Simulation summary

gaseous Ru(allyl)Cl(CO)⁺, doublet, cation of: (allyl)(carbonyl)chlororuthenium by ωB97X-D3(BJ) => zero-point vibrational energy (ZPVE) 2.235 eV
the reaction MoCp2* + O* → Mo(Cp)* + cyclo[CH(O)CHCHCHCH]* on Mo(110) by rev-vdW-DF2 (remark: this method missed its lab check; only an estimate, as no saddle converged) => activation energy Ea (reference: reactants adsorbed separately) 2.05 eV
a 3-atom Ir cluster on α-cristobalite SiO2(101) with 2.4 OSiMe3 and 2.4 OH per nm², unreacted with the surface by r²SCAN+rVV10 (remark: this method missed its lab check; may include a change of the surface itself; an atom lies within the surface; rests on an intact structure that is metastable against reacting with the surface) => energy of the heaped or upright form less the flat-lying form 0.22 eV
AlH2(CH3) adsorbed on Al-terminated θ-CuAl2(001) by detailed balance with unit sticking on optB88-vdW//rev-vdW-DF2 (remark: the same calculation in rev-vdW-DF2 missed its lab check on binding energies) => common logarithm of the desorption rate coefficient k_des in s⁻¹ at 200 °C -2.0, common logarithm of the desorption rate coefficient k_des in s⁻¹ at 300 °C 1.3, common logarithm of the desorption rate coefficient k_des in s⁻¹ at 400 °C 3.6